Calculated properties

Q: What does ωB97M-V//ωB97X-D3(BJ) give for gaseous Y(SH) (name: (sulfanyl)yttrium)?
A: The spin multiplicity of the ground state is 1.

Task: estimate the r2SCAN-D4//PBE0-D3(BJ) result for the gas-phase reaction Ni(CO)3(PF3) → Ni(CO)3 + PF3 (remark: this method missed its lab check).
Answer: bond dissociation energy at 298 K (as an enthalpy) 129.1 kJ mol⁻¹